Calculations on a chlorine substitutional on oxygen in ferroelectric orthorhombic zirconia (at the 4a Wyckoff position with 3 Zr + 1 O neighbours, average distance 2.23 Å) with HSE06 (remark: this charge state isn't settled) yield a distance between Cl and its nearest neighbor Zr in the -2 charge state of 2.43 angstrom, an off-center displacement of Cl (charge state -2) of 0.25 angstrom, a distance between Cl and its nearest neighbor Zr in the -3 charge state of 2.43 angstrom and an off-center displacement of Cl (charge state -3) of 0.26 angstrom.